Cs4AuAgAs2 (space group C2/m) by r2SCAN meta-GGA (remark: doubtful) -> relative permittivity ε_r (electronic contribution, averaged over directions) 6.272, orientationally averaged refractive index in the long-wavelength limit 2.504
Ti3Pt3Ge2Si (space group I-4m2) by DFT (PBEsol) (remark: doubtful) -> relative permittivity ε_r (electronic contribution, averaged over directions) 18.76, orientationally averaged refractive index in the long-wavelength limit 4.332
tin monocarbide (space group P42/mnm), under uniaxial strain of -0.5% in the [001] direction by r2SCAN meta-GGA (remark: doubtful) -> relative permittivity ε_r (electronic contribution, averaged over directions) 8.844, orientationally averaged refractive index in the long-wavelength limit 2.974
PbMg4SeTe4 (space group I4/mmm) by r2SCAN meta-GGA (remark: doubtful) -> relative permittivity ε_r (electronic contribution, averaged over directions) 9.521, orientationally averaged refractive index in the long-wavelength limit 3.086
Sr2AsCl (space group R-3m) by DFT-LDA (remark: doubtful) -> relative permittivity ε_r (electronic contribution, averaged over directions) 6.566, orientationally averaged refractive index in the long-wavelength limit 2.562
Ca3Ga2As4 (space group C2/c) by r2SCAN meta-GGA (remark: doubtful) -> relative permittivity ε_r (electronic contribution, averaged over directions) 9.717, orientationally averaged refractive index in the long-wavelength limit 3.117
thallium(I) astatide (space group Fm-3m) by r2SCAN meta-GGA -> relative permittivity ε_r (electronic contribution, averaged over directions) 6.379, orientationally averaged refractive index in the long-wavelength limit 2.526, birefringence (n_e − n_o) 0.000
Sr2K3TlO4 (space group Cm) by r2SCAN+D3(BJ) -> relative permittivity ε_r (electronic contribution, averaged over directions) 3.884, orientationally averaged refractive index in the long-wavelength limit 1.971
TiAuIn (space group F-43m) by DFT (PBEsol) (remark: doubtful) -> relative permittivity ε_r (electronic contribution, averaged over directions) 26.98, average lattice thermal conductivity at 300 K 13.48 W m-1 K-1, average lattice thermal conductivity of the isotopically pure crystal at 300 K 13.54 W m-1 K-1, orientationally averaged refractive index in the long-wavelength limit 5.195
Zn2Pb3Te5 (space group I-4m2) by DFT (PBEsol) (remark: doubtful) -> relative permittivity ε_r (electronic contribution, averaged over directions) 11.43, orientationally averaged refractive index in the long-wavelength limit 3.381
LaCu5F8 (space group I-4m2) by DFT (PBEsol) (remark: doubtful) -> relative permittivity ε_r (electronic contribution, averaged over directions) 3.760, orientationally averaged refractive index in the long-wavelength limit 1.939
Na2PbHgCl6 (space group R3), under uniaxial strain of +1.5% in the [1-100] direction by SOGGA -> relative permittivity ε_r (electronic contribution, averaged over directions) 3.860, orientationally averaged refractive index in the long-wavelength limit 1.965
ScAgMo2O8 (space group I-4m2), P = 7.5 GPa by r2SCAN meta-GGA (remark: doubtful) -> relative permittivity ε_r (electronic contribution, averaged over directions) 4.780, orientationally averaged refractive index in the long-wavelength limit 2.186
Mg3ZnTe4 (space group I-42m) by AK13 -> relative permittivity ε_r (electronic contribution, averaged over directions) 4.819, orientationally averaged refractive index in the long-wavelength limit 2.195, birefringence (n_e − n_o) 0.001
SiGe5N8 (space group Cc) by r2SCAN meta-GGA -> relative permittivity ε_r (electronic contribution, averaged over directions) 4.642, orientationally averaged refractive index in the long-wavelength limit 2.155
wurtzite CdS (space group P63mc), +1% uniaxial strain along [0001] by DFT (PBEsol) (remark: doubtful) -> relative permittivity ε_r (electronic contribution, averaged over directions) 6.275, orientationally averaged refractive index in the long-wavelength limit 2.505; vs experiment: unstrained CdS (P63mc): refractive index = 2.32; unstrained CdS (wurtzite, P63mc): electronic permittivity = 5.31
HfO2 (space group P42/nmc) by r2SCAN meta-GGA -> relative permittivity ε_r (electronic contribution, averaged over directions) 4.729, orientationally averaged refractive index in the long-wavelength limit 2.175, birefringence (n_e − n_o) -0.109; vs experiment: HfO2 (phase not stated): electronic permittivity = 4 (refractive index squared), refractive index = 1.95 (infrared)
cubic hafnium vanadate (space group Pa-3) by r2SCAN+D3(BJ)-ATM -> relative permittivity ε_r (electronic contribution, averaged over directions) 3.772, orientationally averaged refractive index in the long-wavelength limit 1.942, birefringence (n_e − n_o) 0.000
K2Ba2BiSb (space group P-4m2), 1/1 superlattice by r2SCAN+D4 -> relative permittivity ε_r (electronic contribution, averaged over directions) 5.787, orientationally averaged refractive index in the long-wavelength limit 2.406
VBiO5 (space group C2/c) by DFT (PBEsol) (remark: doubtful) -> relative permittivity ε_r (electronic contribution, averaged over directions) 5.120, orientationally averaged refractive index in the long-wavelength limit 2.263
CsRb2Au3Sb2 (space group R-3m) by DFT (PBEsol) (remark: doubtful) -> relative permittivity ε_r (electronic contribution, averaged over directions) 9.256, orientationally averaged refractive index in the long-wavelength limit 3.042
BeZn3Se4 (space group P-43m) by DFT (PBEsol) -> relative permittivity ε_r (electronic contribution, averaged over directions) 7.016, orientationally averaged refractive index in the long-wavelength limit 2.649, birefringence (n_e − n_o) 0.000
Na2BaSrAs2 (space group P-4m2) by PBEsol+D3(BJ) (remark: doubtful) -> relative permittivity ε_r (electronic contribution, averaged over directions) 6.793, orientationally averaged refractive index in the long-wavelength limit 2.606
ZnHgO2 (space group C2/c), (001) biaxial strain, ε = -3% by r2SCAN meta-GGA (remark: doubtful) -> relative permittivity ε_r (electronic contribution, averaged over directions) 6.229, orientationally averaged refractive index in the long-wavelength limit 2.496